DFT results

P substituting for Al at the Σ3 (112)[1-10] symmetric tilt grain boundary in L1_2 Al3Sc, 1.64 nm² per solute atom | r2SCAN meta-GGA (remark: not checked against measurements; the host has moments that may be an artifact; the cut leaves faces that lie above the crystal's plain ones) | Rice-Wang strengthening energy per solute atom (positive = strengthening, negative = embrittling), solute in its most stable site on either fracture surface: -0.64 eV | ΔW_sep per unit area with the solute on its preferred fracture surface, at the most stable site: -0.06 J/m^2 | E(solute at its most stable site on either fracture surface) − E(solute substituted in bulk Al3Sc): -1.87 eV
TiSi2 (Strukturbericht C54), (101) twin boundary, B on Si site, areal solute density 1/0.80 nm⁻², indices referred to a cell with a < b < c | DFT (PBEsol) (remark: not checked against measurements) | ΔW_sep per solute atom (Rice-Wang), as-cleaved solute site, negative for embrittlement: -0.17 eV
Ir (fcc) sigma-9 (114)[1-10] symmetric tilt boundary containing C, 1.25 nm² per solute atom | DFT (PBEsol) (remark: only its sign in r2SCAN was checked against measurements; the parted cell's thin grains changed as it relaxed) | Rice-Wang strengthening energy per solute atom (positive = strengthening, negative = embrittling), solute in its most stable site on either fracture surface: -0.92 eV
substitutional C on Si sites at the WSi2(110)/TiN(111) interface (tetragonal WSi2, Ti-terminated TiN), Γ = 1/0.71 atoms/nm², 4:9 interface supercell, twisted by 0.2°, TiN lattice strained 1.2% and 0.4% | r2SCAN meta-GGA (remark: this method missed its lab check; an idealized interface, with no sites tried inside the TiN; the conductor would break within itself first) | effect of solute on work of separation, per solute atom, Rice-Wang (positive = cohesion-enhancing, negative = embrittling), WSi2-side fracture surface carrying the solute: 0.29 eV | solute-induced change in the work of separation per unit area, with the solute left on the WSi2 fracture surface: 0.07 J/m^2
Cl substituting for Ni at the metastable form of the coincidence interface of NiAl(110) with N-terminated wurtzite AlN(000-1), Γ = 1/0.93 atoms/nm², 8:11 interface supercell, twisted by 12.4°, AlN lattice strained 3.7% and -2.7% | r2SCAN meta-GGA (remark: this method missed its lab check; an idealized interface, with no sites tried inside the AlN; the clean interface may be only metastable; the conductor would break within itself first; the fracture surfaces are metastable) | effect of solute on work of separation, per solute atom, Rice-Wang (positive = cohesion-enhancing, negative = embrittling), NiAl-side fracture surface carrying the solute: -2.98 eV | solute-induced change in the work of separation per unit area, with the solute left on the NiAl fracture surface: -0.51 J/m^2
Si segregant at the N-terminated Mo(110)/TiN(111) coincidence interface, Γ = 1/0.98 atoms/nm², 14:13 interface supercell, twisted by 0.8°, TiN lattice strained 0.2% and -2.7% | DFT (PBEsol) (remark: the same calculation in r2SCAN missed its lab check; an idealized interface, with no sites tried inside the TiN; the fracture surfaces are metastable) | effect of solute on work of separation, per solute atom, Rice-Wang (positive = cohesion-enhancing, negative = embrittling), TiN-side fracture surface carrying the solute: -1.79 eV
S at the Σ9 (111)/(-1-15)[1-10] ATGB of fcc Cu, 1.00 nm² per solute atom | DFT (PBEsol) (remark: only its sign in r2SCAN was checked against measurements) | ΔW_sep per solute atom (Rice-Wang), as-cleaved solute site, negative for embrittlement: -1.37 eV
Zn_Al at the Σ5 (310)[001] STGB of CsCl-type NiAl, 0.78 nm² per solute atom | r2SCAN meta-GGA (remark: not checked against measurements; the host has moments that may be an artifact) | ΔW_sep per solute atom (Rice-Wang), as-cleaved solute site, negative for embrittlement: 0.19 eV | areal change in separation energy caused by the solute, with no solute rearrangement to other sites on the fracture surface: 0.04 J/m^2 | E_seg^FS (substitutional in bulk NiAl → as-cleaved surface site, negative = bound): -0.14 eV
boron at the coincidence-lattice interface of rhodium (111) with the nitrogen-terminated (0001) face of WC-type TaN, Γ = 1/1.00 atoms/nm², 16:13 interface supercell, twisted by 13.9°, TaN lattice strained 1.5% and 1.5% | r2SCAN meta-GGA (remark: this method missed its lab check; an idealized interface, with no sites tried inside the TaN; the host has moments that may be an artifact; the fracture surfaces are metastable) | effect of solute on work of separation, per solute atom, Rice-Wang (positive = cohesion-enhancing, negative = embrittling), TaN-side fracture surface carrying the solute: -0.97 eV | solute-induced change in the work of separation per unit area, with the solute left on the TaN fracture surface: -0.16 J/m^2
Cl substituting for Cu at the coincidence interface of Al-terminated θ-CuAl2(001) with Ti(0001), A = 1.08 nm² per solute, coincidence lattice of 3:15 surface meshes, azimuthal rotation 15°, Ti strained by 0.1% and -3.6% | r2SCAN meta-GGA (remark: this method missed its lab check; an idealized interface, with no sites tried inside the Ti; the partner has distorted; the host has moments that may be an artifact; the interface was relaxed in a higher electronic state; the conductor would break within itself first) | Rice-Wang change in work of separation per solute atom, solute on the Ti fracture surface (negative if embrittling): -2.60 eV | change in work of separation per area for cleavage that leaves the solute on titanium: -0.39 J/m^2
sulfur at the coincidence-lattice interface of iridium (111) with the nitrogen-terminated (111) face of TiN, Γ = 1/1.02 atoms/nm², 16:13 interface supercell, twisted by 13.9°, TiN lattice strained 0.8% and 0.8% | DFT (PBEsol) (remark: the same calculation in r2SCAN missed its lab check; an idealized interface, with no sites tried inside the TiN) | effect of solute on work of separation, per solute atom, Rice-Wang (positive = cohesion-enhancing, negative = embrittling), TiN-side fracture surface carrying the solute: -0.24 eV
Si-doped (20-21)[1-210] symmetric tilt GB in hcp Ru, 0.72 nm² per solute atom | DFT (PBEsol) (remark: only its sign in r2SCAN was checked against measurements) | Rice-Wang strengthening energy per solute atom (positive = strengthening, negative = embrittling), solute in its most stable site on either fracture surface: -0.90 eV